Calculated properties

HSE06@PBE predicts that Mg2SiO4 [I-42d, No. 122] has a computed lowest direct bandgap of 5.951 eV. As measured, Mg2SiO4 (forsterite, Pnma) has a band gap of 8.8 eV.
GFN1-xTB (tight binding) gives In2PAs [P3m1, No. 156] (remark: without LO-TO splitting) a highest Γ-point phonon frequency of 328 cm⁻¹.
SCAN gives GaBP2 [R3m, No. 160] a harmonic mean of the directional hole effective masses of 0.274 mₑ.
SevenNet-0 (machine-learned potential) gives PbSnO2Se [I4mm, No. 107] a cell volume per atom of 18.0 Å³/atom.